| Crystal | Functional | Remark | Doublet-minus-quartet energy [kJ mol⁻¹] |
|---|---|---|---|
| gaseous Ir(CH3C(O)O)F5 | ωB97M-V//ωB97X-D3(BJ) | the doublet is spin-contaminated, so the true gap may be twice this; strong spin-orbit coupling is left out | 36.0 |